Computed values

- AlPO4 [I-4]: GW (G0W0 from LDA) calculated lowest direct band-gap energy E_dir 9.034 eV
- ordered In0.25Al0.75N [Amm2], +1.5% biaxial strain in the (001) plane: hybrid DFT (HSE06) calculated lowest direct band-gap energy E_dir 3.159 eV
- H5NCl2 [Imm2]: HSE06+D3 calculated lowest direct band-gap energy E_dir 6.832 eV
- Rb3WO3F3 [R3], +1.5% shear strain between [1-100] and [11-20]: HISS calculated lowest direct band-gap energy E_dir 6.938 eV
- CaBi2O6 [P-31m], +1% biaxial strain in the (0001) plane, other dimensions held: hybrid DFT (HSE06) calculated lowest direct band-gap energy E_dir 2.884 eV, ΔE vs. the undeformed cell 2.802 meV/atom, average in-plane stress (σxx + σyy)/2 (tensile > 0) 2.993 GPa
- MgCd2SSe2 [P3m1]: TPSS calculated lowest direct band-gap energy E_dir 1.056 eV
- Ga4SnSb2S [I-42m]: DFT (PBEsol) (remark: doubtful: the gap is so narrow that the bands may be crossed or inverted) calculated lowest direct band-gap energy E_dir 0.019 eV
- Pb2MgSnTe4 [R3m], +2% biaxial strain in the (11-20) plane, other dimensions held: hybrid DFT (HSE06) calculated lowest direct band-gap energy E_dir 1.153 eV, ΔE vs. the undeformed cell 6.036 meV/atom, average in-plane stress (σxx + σyy)/2 (tensile > 0) 1.193 GPa
- Hf3ZrSe8 [P-3m1], at 2 GPa: N12 (remark: doubtful: the gap is so narrow that the bands may be crossed or inverted) calculated lowest direct band-gap energy E_dir 0.928 eV
- SrTe3 [P4/mbm]: DFT (r2SCAN) (remark: doubtful: the cell's symmetry or starting geometry may have kept it from a lower structure) calculated lowest direct band-gap energy E_dir 1.077 eV
- AuSbF6 [R-3]: HISS calculated lowest direct band-gap energy E_dir 3.575 eV
- MgBeZn4Se6 [P3m1]: revM06 calculated lowest direct band-gap energy E_dir 4.383 eV
- AlN, -2.25% biaxial strain in the (11-20) plane: WC calculated lowest direct band-gap energy E_dir 4.306 eV; vs experiment: unstrained AlN (P63mc): band gap = 6.23 eV (300 K)
- NaIn2GaI4 [P2/m], +0.75% uniaxial strain along [001]: TPSSh calculated lowest direct band-gap energy E_dir 1.934 eV
- Sn3S5Se [P31m]: HSE06+D3(BJ) calculated lowest direct band-gap energy E_dir 2.305 eV, hole effective mass mh* harmonically averaged over directions 0.747 m_e, G_VRH 26.86 GPa, Hill-averaged Young's modulus 66.48 GPa, C11 140.5 GPa, C12 37.13 GPa
- Sb2S3 [P21/c], +0.8% biaxial strain in the (010) plane: HSE06+D3(BJ) calculated lowest direct band-gap energy E_dir 2.390 eV; vs experiment: unstrained Sb2S3 (Pnma): smallest direct gap = 1.72 eV (single crystal, direct, optical absorption)